Simulation summary

GGA-PBEsol predicts that a (100) film of Tl3Na2Br5 (approximately 13 Å thick, indexed in the ordered unit cell, with In on the outermost Tl sites) has a mean NN distance of 2.952 Å, a height difference Δz between the highest and lowest atoms of 11.28 Å and a nearest-neighbour distance from a substitution site to the rest of the slab of 2.944 Å.
rev-vdW-DF2 predicts that Mo4S7Se (P3m1, #156) has a computed largest eigenvalue gap in the neighborhood of the Fermi level of 0.704 eV and a computed electronic gap between occupied and empty levels of 0.704 eV.
HSE gives the (110) surface of TaNb3Ru4 (P4/mmm) (10.7 Å film) a D(E) averaged from about 0.2 eV below to about 0.2 eV above EF of 0.674 states/eV per atom.
HSE predicts that a Fe_{Pt} center (site 3 of 5) in CuPt12Rh3 (P4/mmm, #123) (8.33% Fe substitution) (remark: doubtful: the cells may be in different spin or electronic states, so their differences needn't come from the stated change) has a D(E) averaged from about 0.4 eV below to about 0.4 eV above EF of 0.633 states/eV per atom, a spin polarisation near the Fermi level of -3.41 % and a net spin magnetization integrated over the cell of 5.202 μ_B.
HSE gives ZnPt5Mn2(100) surface (Pbam, #55) (8.1 Å slab) a D(E) averaged from about 0.2 eV below to about 0.2 eV above EF of 0.342 states/eV per atom, a spin polarisation near the Fermi level of -24.53 % and a maximum local spin moment of 4.487 μ_B.
MS-B86bl gives a (100) film of TiWTa2C4 (~9 Å thick) a work function Φ of 3.47 eV.
sX-LDA gives the (11-20) surface of SrPb2Te3 (P-3m1) (11.5 Å film) an ionization potential (IP) of 4.74 eV.
WC gives AlAuS2(101) surface (P4_2/m, #84) (4.2 Å slab) a conduction band minimum below the vacuum level of 3.67 eV.
HSE gives a Cl_{F} center (2-fold site) in AlKRbF5 (Pmmm, #47) (1 of 20 replaced) an a of 3.990 Å, a cell length b of 6.034 Å, a c of 6.353 Å, a doped-site bond distance d_avg, averaged over the 2 nearest neighbours of 2.412 Å and a ΔV_atom/V_atom of 8.970 %.
HISS predicts that Ga4GeSb2Te(100) surface (I-42m, #121) (12.1 Å slab) (remark: doubtful: it includes the strain energy of another functional's geometry) has a surface energy γ of 0.88 J m-2.
PET-OMat-S (machine-learned potential) gives MnAgAl2 (P4/mmm) a single-crystal elastic constant C44 of 50.65 GPa, a Voigt-Reuss-Hill Poisson ratio ν_VRH of 0.275, an isotropic aggregate VP of 5.538 km s⁻¹, a polycrystalline transverse sound velocity of 3.083 km s⁻¹ and an elastic-constant Debye temperature TD of 416.1 K.
GGA-PBEsol predicts that Ni3Co(100) surface (Imm2, #44) (7.3 Å slab) has a magnetic moment of 0.96 Bohr magnetons per atom.
GGA-PBEsol gives IrV11 (Immm, #71) a formation energy of -0.19 eV atom⁻¹.
HSE predicts that a neutral Mg-on-In antisite (8-fold site) in Mg2RhIn3 (Pmma) (24-atom cell) has a D(E) averaged from about 0.4 eV below to about 0.4 eV above EF of 0.314 states/eV per atom.
HSE predicts that Cd5STe4(010) surface (Cm, #8) (9.0 Å slab) has a surface energy γ of 0.23 J m-2.
HSE12 predicts that AlGa2Pd4Sc(10-10) surface (R-3m, #166) (6.3 Å slab) (remark: doubtful: it includes the strain energy of another functional's geometry) has a surface energy γ of 1.44 J m-2.
r²SCAN predicts that an As_{Si} center (next to 6 Pt and 3 Ti) in Pt4Ti3Si4 (C2/m, #12) (1 of 12 replaced) has a D(E) averaged from about 0.4 eV below to about 0.4 eV above EF of 0.489 states/eV per atom.
GGA-PBEsol gives a (100) film of GaIr2Ta (thickness ≈ 8 Å, indexed as {110} in the underlying tetragonal cell, In substituted for the outermost Ga) (remark: doubtful) a D(E) averaged from about 0.2 eV below to about 0.2 eV above EF of 0.613 states/eV per atom.
r²SCAN gives GaY2Si2(100) surface (Immm, #71) (4.0 Å slab) a surface energy γ of 1.25 J m-2.
rVV10 predicts that Co3U2Si(10-10) surface (P6_3/mmc, #194) (13.1 Å slab) has a D(E) averaged from about 0.2 eV below to about 0.2 eV above EF of 1.602 states/eV per atom, a spin polarisation near the Fermi level of 8.82 % and a maximum local spin moment of 1.323 μ_B.
r²SCAN gives an Ag_{Au} center in AuV5 (Cmmm, #65) (1 of 4 replaced) a D(E) averaged from about 0.4 eV below to about 0.4 eV above EF of 0.961 states/eV per atom.
HSE gives a (110) film of GaN (about 8 Å thick, with indium in place of the outermost gallium) a work function Φ of 3.97 eV.
r²SCAN gives a Bi_{Ti} center in NiAs-type TiSe (P6_3/mmc, #194) (1 of 18 replaced) a D(E) averaged from about 0.4 eV below to about 0.4 eV above EF of 0.721 states/eV per atom.
r²SCAN gives a Sn_{Zn} center in Al3Ga4ZnCa2 (P-4m2, #115) (1 of 4 replaced) a D(E) averaged from about 0.4 eV below to about 0.4 eV above EF of 0.193 states/eV per atom.
HSE gives YLi2O6I(11-20) surface (R-3, #148) (7.7 Å slab) a conduction band minimum below the vacuum level of 4.63 eV.
GGA-PBEsol predicts that La substituting for Sr in Sr3Ni4Sb4 (I-42m) (1 in 9) has a D(E) averaged from about 0.4 eV below to about 0.4 eV above EF of 0.685 states/eV per atom.
PET-OMat-S (machine-learned potential) predicts that KNa4I5 (Immm) has a volume of 37.2 A^3/atom.
HSE predicts that rock-salt SrPo(001) surface (10.1 Å slab) has a computed min. direct gap of 2.480 eV.
B1WC predicts that Si substituting for Sb in SrCaSb (I4/mmm) (1 in 10) (remark: doubtful) has a computed largest eigenvalue gap in the neighborhood of the Fermi level of 0.467 eV and a computed electronic gap between occupied and empty levels of 0.467 eV.
LDA predicts that Hf substituting for Sc in NiAs-type ScTe (P63/mmc) (1 in 24) (remark: doubtful: it includes the strain energy of another functional's geometry) has a substitution energy E_sub of 1.46 eV.
PET-OMAD-S (machine-learned potential) gives MoHfN2 (P-6m2, #187) a single-crystal elastic constant C44 of 150.1 GPa, a Voigt-Reuss-Hill Poisson ratio ν_VRH of 0.253, an isotropic aggregate VP of 6.622 km s⁻¹, a polycrystalline transverse sound velocity of 3.809 km s⁻¹ and an elastic-constant Debye temperature TD of 572.2 K.
GGA-PBEsol predicts that a Fe_{Ge} center in SnGeO4 (Cmmm, #65) (1 of 8 replaced) has a net spin magnetization integrated over the cell of 2 μ_B and a maximum local spin moment of 1.597 μ_B.